Computed values

Formula  Space group  Functional  Result
ZFO  R3m, no. 160  r2SCAN+U  valence-band hole effective mass within the ab plane 3.8 mₑ; c-axis hole effective mass 5.5 mₑ
MgTiN2  R-3m  DFT-r2SCAN  valence-band hole effective mass within the ab plane 0.35 mₑ; c-axis hole effective mass 2.2 mₑ
PuSe2I2  P-1  r2SCAN+rVV10  hole effective mass along a direction 13° from [1−10] 4.5 mₑ; hole effective mass along a direction 13° from [10−1] 14 mₑ; hole effective mass along a direction 3° from [111] 29 mₑ
MoEuO₄F  P2₁/c, no. 14  DFT-r2SCAN  hole effective mass at 18 degrees from the direction perpendicular to the ab plane 10 mₑ; b-axis hole mass mh,b 28 mₑ; effective mass of holes at 18° to the a-axis 35 mₑ
VAcAsO₆  P312, no. 149  r2SCAN+U  valence-band hole effective mass within the ab plane 4.7 mₑ; c-axis hole effective mass 15 mₑ
Li2CuHgF8  C2/m  DFT-r2SCAN  b-axis hole mass mh,b 0.84 mₑ; c-axis hole effective mass 8.2 mₑ; mh* (⊥ bc plane) 30 mₑ
MgB12C2  Imma  DFT-r2SCAN  b-axis hole mass mh,b 0.67 mₑ; c-axis hole effective mass 1.1 mₑ; effective mass of holes in the a direction 1.5 mₑ
Rb2PbCoO4  I-4  r2SCAN+U  valence-band hole effective mass within the ab plane 1.6 mₑ; c-axis hole effective mass 20 mₑ
Hf₃Ni₄Sb₄ (hafnium nickel antimonide)  I-42m, no. 121  DFT-r2SCAN  valence-band hole effective mass within the ab plane 0.61 mₑ; c-axis hole effective mass 1.4 mₑ
C₄H₄BrN₂NaO₃  C2/c, no. 15  r2SCAN+rVV10  hole effective mass along a direction 2° from [101] 7.2 mₑ; b-axis hole mass mh,b 21 mₑ
La2NiO4  Cmce  r2SCAN+U  effective mass of holes in the a direction 0.56 mₑ; c-axis hole effective mass 0.97 mₑ
Ga₂AlTe₃ (gallium aluminum telluride)  C2/m, no. 12  r2SCAN+rVV10  effective mass of holes at 2° to the a-axis 0.27 mₑ; b-axis hole mass mh,b 0.97 mₑ; hole effective mass at 2 degrees from the direction perpendicular to the ab plane 4.0 mₑ
BeZnSn₂As₄ (beryllium zinc tin arsenide)  I-4, no. 82  DFT-r2SCAN  valence-band hole effective mass within the ab plane 0.30 mₑ; c-axis hole effective mass 0.37 mₑ
La3Ga4AmO12  Pm  DFT-r2SCAN  hole effective mass along a direction 20° from [10−1] 35 mₑ; b-axis hole mass mh,b 45 mₑ
UI₂Cl  Cmcm, no. 63  r2SCAN+rVV10  effective mass of holes in the a direction 0.67 mₑ; c-axis hole effective mass 12 mₑ
KEr2CuSe4  Cmcm  DFT-r2SCAN  effective mass of holes in the a direction 0.33 mₑ; c-axis hole effective mass 1.2 mₑ; b-axis hole mass mh,b 2.8 mₑ
Na2Ag2HgCl6  C2/m  r2SCAN+rVV10  hole effective mass at 7 degrees from the direction perpendicular to the ab plane 1.6 mₑ; b-axis hole mass mh,b 1.9 mₑ; effective mass of holes at 7° to the a-axis 6.4 mₑ
KAs₄O₆Br  P6/mmm, no. 191  r2SCAN+rVV10  valence-band hole effective mass within the ab plane 0.83 mₑ; c-axis hole effective mass 3.6 mₑ
NaTm(SeO4)2  P-1  DFT-r2SCAN  hole effective mass at 5 degrees from the direction perpendicular to the ab plane 2.9 mₑ; effective hole mass along a direction 39 degrees from the crystallographic b axis 5.6 mₑ
Li₄RuH₆ (lithium ruthenium hydride)  R-3c, no. 167  DFT-r2SCAN  valence-band hole effective mass within the ab plane 8.5 mₑ; c-axis hole effective mass 11 mₑ
MnSc₂Se₄ (manganese scandium selenide)  C2/m, no. 12  DFT-r2SCAN  b-axis hole mass mh,b 0.34 mₑ; valence-band hole effective mass at an angle of 2° to c 0.66 mₑ; hole effective mass at 2° from the a* axis 1.2 mₑ
titanium disulfate  R3, no. 146  DFT-r2SCAN  valence-band hole effective mass within the ab plane 36 mₑ; c-axis hole effective mass 8.9 mₑ
C₂₀H₂₄Cl₄N₂O₄Pd  P-1, no. 2  r2SCAN+rVV10  hole effective mass along a direction 14° from [111] 3.2 mₑ; hole effective mass along a direction 17° from [11−1] 7.7 mₑ; hole effective mass along a direction 20° from [1−10] 21 mₑ
Na₅AlP₂O₈F₂  P-3, no. 147  DFT-r2SCAN  valence-band hole effective mass within the ab plane 8.6 mₑ